Simulation summary

At the PW91 level, ordered Rb$_{0.5}$Li$_{0.5}$CdCl$_{3}$ (P4/mmm, #123) (at 3 GPa) shows a m$_{e}$* of 0.25 m_0.
At the PBE+D3(BJ) level, cubic SbRb3 (Fm-3m) shows a m$_{e}$* of 0.12 m_0.
At the DFT-PBEsol level, SnGeSiN4 (Pm) (-2.4% biaxial strain in the (100) plane) shows a m$_{e}$* of 0.31 m_0.
According to DFT-PBEsol, AlGaMgO4 (R3m) has a m$_{e}$* of 0.30 m_0.
According to DFT-PBE, ordered Sn$_{0.5}$Si$_{0.5}$O$_{2}$ (C2, #5) (+3% biaxial strain in the (100) plane, other dimensions held) has a m$_{e}$* of 0.62 m_0.
According to DFT (r2SCAN), ordered Hf$_{0.5}$Zr$_{0.5}$GeO$_{4}$ (Pm, #6) (remark: doubtful) has a m$_{e}$* of 0.83 m_0.
According to DFT-PBEsol, ZrPtGe (F$\bar{4}$3m, #216) has a m$_{e}$* of 1.11 m_0.
According to SCAN, chalcopyrite MgSiN$_{2}$ (I$\bar{4}$2d, #122) (-0.5% uniaxial strain along [001]) (remark: doubtful: the differences between the cells may be largely numerical noise or rounding) has a m$_{e}$* of 0.42 m_0.
At the SCAN level, HfGeO$_{4}$ (Cmmm, #65) (on the lattice of HfSiO4) shows a m$_{e}$* of 0.40 m_0.
According to AM05, ZrGeO$_{4}$ (Pmn2$_{1}$, #31) has a m$_{e}$* of 0.38 m_0.
At the DFT (r2SCAN) level, CsRbSiBrI$_{5}$ (Imm2, #44) (+2.4% biaxial strain in the (001) plane) shows a m$_{e}$* of 0.35 m_0.
According to DFT-PBEsol, BaSr2Ti3O9 (P4/mmm) has a m$_{e}$* of 0.55 m_0.
According to PBEsol+D3(BJ), spinel CdAl$_{2}$O$_{4}$ (Fd$\bar{3}$m, #227) has a m$_{e}$* of 0.30 m_0.
At the rSCAN level, Sr2ZrSnO6 (Pmm2) shows a m$_{e}$* of 0.33 m_0.
At the RPBE+D3 level, zinc-blende GaP (F$\bar{4}$3m, #216) (+2.4% biaxial strain in the (001) plane, other dimensions held) shows a m$_{e}$* of 0.09 m_0. Measurements on unstrained GaP (zincblende, F-43m) find an electron mass of 0.35 m_e.
According to PBEsol+U, Cd3MgS2Se2 (P3m1) has a m$_{e}$* of 0.12 m_0.